Computed values

When orthorhombic CoCuSn8 (space group C222) is calculated with HISS, the calculated band gap is 0.00 eV.
We ran HSE on monoclinic FrAgF5 (space group C2/m) (+2% biaxial strain in the (010) plane) and found that its calculated band gap is 0.00 eV.